Simulation summary

| crystal | space group | method | result |
|---|---|---|---|
| Cs4RbAuO2Se | P4/mmm, No. 123 | GGA-PBEsol | Voigt–Reuss–Hill shear modulus 8.67 GPa; aggregate Young's modulus Y (VRH) 22.99 GPa; elastic stiffness c11 38.80 GPa; elastic stiffness c12 8.78 GPa; elastic stiffness c13 12.89 GPa |
| PbCd2SnTe4 | Pmmm, No. 47 | SevenNet-l3i5 (machine-learned potential) | Voigt–Reuss–Hill shear modulus 20.77 GPa; aggregate Young's modulus Y (VRH) 53.64 GPa; Hill-averaged Poisson ratio 0.291; longitudinal sound velocity vl (polycrystalline) 3.172 km/s; aggregate shear-wave velocity VS 1.721 km/s; θD from elastic constants 181.2 K |
| Pt3Cd7 | Im-3m, No. 229 | SevenNet-0 (machine-learned potential) | Voigt–Reuss–Hill shear modulus 14.86 GPa; aggregate Young's modulus Y (VRH) 41.68 GPa; elastic stiffness c11 102.8 GPa; elastic stiffness c12 54.85 GPa; elastic stiffness c44 10.68 GPa; Hill-averaged Poisson ratio 0.402 |
| Pb5SnS5Se | Pm, No. 6 | PET-MAD-S 1.6 (machine-learned potential) | Voigt–Reuss–Hill shear modulus 18.71 GPa; aggregate Young's modulus Y (VRH) 48.37 GPa; Hill-averaged Poisson ratio 0.293; longitudinal sound velocity vl (polycrystalline) 3.000 km/s; aggregate shear-wave velocity VS 1.623 km/s; θD from elastic constants 179.4 K |